{"compound": "Mg6S2Se3Te", "space_group": "P3m1, #156", "method": "PBEsol", "directionally averaged hole effective mass (harmonic mean) [mₑ]": 0.472}
{"compound": "HfZrSi2O8", "space_group": "I-4m2, #119", "system": "under biaxial strain of -4.5% in the (110) plane", "method": "PBEsol", "directionally averaged hole effective mass (harmonic mean) [mₑ]": 2.658, "average in-plane stress (σxx + σyy)/2 (tensile > 0) [GPa]": -16.34}
{"compound": "Mg2PBr", "space_group": "R3m, #160", "system": "under biaxial strain of -3% in the (11-20) plane", "method": "PBE", "remark": "doubtful", "directionally averaged hole effective mass (harmonic mean) [mₑ]": 0.337}
{"compound": "Al4N3F3", "space_group": "C2, #5", "method": "PBE", "directionally averaged hole effective mass (harmonic mean) [mₑ]": 1.976}